Simulation summary

BaEuO₆Ti₂ (space group I4̄2m, #121) | MACE-MPA-0 (machine-learned potential) (remark: doubtful: the cell and its end members may not have kept one structure) | energy of mixing from EuTiO3 and BaTiO3 in the I4/mcm structure 13.71 meV/atom